Computed values

amorphous HfO2 surface with an OH density of 6.7 nm⁻², reaction MoCl5 → MoCl4* + Cl* at a full inhibitor layer of butylphosphonic acid (bound by BuPO3H2 + OH* → PC4H10O3* + H2O; 3.3 per nm²), A = 1.19 nm² per cell | rev-vdW-DF2//r²SCAN+rVV10 (remark: not checked against measurements; an unconfirmed saddle; one patch of a glass that a learned potential made) | energy of the transition state with respect to the separated reactants: 0.66 eV | activation barrier from the adsorbed state: 1.19 eV | transition-state destabilization by the inhibitor (positive if raised), inhibited minus uninhibited surface at their respective best sites: 2.83 eV
HfO2/SiO2 (both amorphous) between (001)-oriented TiN electrodes with O added at an areal density of 1.7 nm⁻², O atom (bonded to 3 Hf at 2.05 to 2.25 Å; 2.8 Å from the defect's centre; 4.3 Å into the amorphous HfO2 from the electrode's outer plane) at N on O's site (2.0 Å into the amorphous HfO2 from the electrode's outer plane) in a stack | r²SCAN ΔSCF (remark: atoms' shifts narrowly missed their lab check; one small model of the interface; the shift's zero is unsure by a few tenths of an eV) | ΔEB(O 1s) relative to the mean EB 3 to 5.5 Å from the metal in amorphous HfO2 without the defect: -0.12 eV
wurtzite GaN (P63mc), Cr on Ga's site, net spin 2 μB at charge +1 and 3 μB at charge 0 | HISS (remark: from an extrapolated curve; such barriers missed their lab check, and real ones can be far lower) | classical barrier to electron trapping by the defect in charge state +1, from configuration-coordinate curves: 0.39 eV
a (111) superlattice of perovskite SrTiO3 and CaTiO3, 3 and 1 cation planes in turn, stress-free, space group R3, pseudocubic axes a ≤ b ≤ c | GGA-PBEsol (remark: not checked against measurements) | cell length a: 3.877 angstrom | unit cell parameter b: 3.877 angstrom | c: 3.877 angstrom | formula-unit volume: 58.29 Å3 | average cation–anion–cation bond angle between linked octahedra: 164.9 deg
amorphous SiO2 surface with an OH density of 4.1 nm⁻², reaction O-H* + Si(OH)(OtBu)3 → O-Si(OH)(OtBu)2* + tBuOH (Si(OH)(OtBu)3 = tris(tert-butoxy)(hydroxy)silane), supercell area 1.45 nm², p_gas = 10 Pa | transition-state theory on ωB97M-V//r²SCAN+rVV10 (remark: r2SCAN+rVV10 missed its lab check on sticking probabilities; one patch of a glass that a learned potential made; the slab has a lower form; with estimated vibrations) | log10 of the first-order rate constant for reaction of the adsorbed species, in s⁻¹, at 250 °C: -2.2
F-atom loss on electron ionization of gaseous AlF(OH) (products: Al(OH)⁺ + F + 2 e⁻) | r²SCAN-D4//ωB97X-D3(BJ) (remark: not checked against measurements) | 0 K thermochemical threshold energy: 13.60 eV
LaAuSb (P6_3/mmc), r2SCAN lattice parameters and atomic positions | PBEsol + Boltzmann transport with a constant mean free path (remark: not checked against measurements; without dispersion, so weakly bound layers or chains may lie too far apart; its Fermi surface is small, so slight doping could change this greatly) | transverse ordinary magnetoresistance Δρ/ρ0 (three-axis mean, B × mean free path = 100 T·nm): 12 % | transverse ordinary magnetoresistance Δρ/ρ0 (three-axis mean, B × mean free path = 1000 T·nm): 280 % | longitudinal orbital magnetoresistance Δρ/ρ at Bℓ = 100 T nm, averaged over three axes: 4.1 % | longitudinal orbital magnetoresistance Δρ/ρ at Bℓ = 1000 T nm, averaged over three axes: 23 %
gas-phase reaction SeHPh → Se + C6H6 | r²SCAN-D4//PBE0-D3(BJ) (remark: not checked against measurements) | enthalpy change of the reaction at 298 K: 165.6 kJ/mol
S + Ar system (two neutral atoms in free space), pair energy minus the sum of the isolated-atom energies, lowest state found | scalar-relativistic r²SCAN (remark: not checked against measurements) | interatomic potential energy U(r) at r = 2.8 Å: 0.146 eV | interatomic potential energy U(r) at r = 3 Å: 0.053 eV | interatomic potential energy U(r) at r = 3.25 Å: 0.005 eV
amorphous In-Zn oxide (In:Zn = 1:3), O atom (bonded to 2 In and 2 Zn; 3.09 Å from the defect) at interstitial H (charge -1; as H on metal; nearest metals Zn at 1.7 Å, Zn at 1.8 Å, In at 2.7 Å, Zn at 2.7 Å and Zn at 2.9 Å) | HSE06 on r²SCAN geometries (remark: such values missed their lab check; a learned potential made the glass; usually not the lowest form at this charge) | ¹⁷O NMR quadrupolar coupling parameter C_Q: -1.36 MHz
dissociation of adsorbed Al(CH3)3I into adsorbed Al(CH3)2I and CH3 on the Al-terminated Al3Ta(110) surface | rev-vdW-DF2 (remark: this method missed its lab check; only an estimate, as no saddle converged) | activation energy (Ea) relative to the adsorbed reactant state: 0.47 eV
a-InGaZnO4 (low density, 5.53 g/cc), O atom (bonded to 3 Ga; 2.58 Å from the defect) at interstitial H (charge -1; as H on metal; nearest metals Ga at 1.7 Å, Ga at 2.0 Å, Zn at 2.9 Å, Ga at 2.9 Å and Ga at 3.4 Å) | r²SCAN (remark: not checked against measurements; a learned potential made the glass; usually not the lowest form at this charge; includes a lasting rearrangement of the glass; without the cell's charged background, about 0.2 eV higher per unit of positive charge; with the core hole its sign may differ) | initial-state O 1s core-level shift (CLS) from the mean O binding energy in the defect-free film: 0.46 eV | ΔEB(O 1s, initial state) with respect to the same site in the defect-free cell: -0.30 eV